| formula | system | functional | remark | average bond length of 2-fold coordinated O at the positive polar surface [Å] | average net atomic charge (Bader) of oxygen with 2 cation neighbors at the polarization's positive face [e] | average bond length of 3-fold coordinated O at the positive polar surface [Å] | average net atomic charge (Bader) of oxygen with 3 cation neighbors at the polarization's positive face [e] | average bond length of 4-fold coordinated O at the positive polar surface [Å] | average net atomic charge (Bader) of oxygen with 4 cation neighbors at the polarization's positive face [e] |
|---|---|---|---|---|---|---|---|---|---|
| unsupported 4-cation-layer (001) slab cleaved from ferroelectric o-HfO<sub>2</sub> (Pca21) | bulk P ∥ c, 1×2 cell, 1 × (O²⁻ addition at the +P face, O²⁻ removal at the −P face) per 52 Å² cell, ±P as cut | r2SCAN+rVV10 | not checked against measurements; the film left that phase as it relaxed, and what it became depends on the search | 1.97 | -1.23 | 2.11 | -1.31 | 2.20 | -1.36 |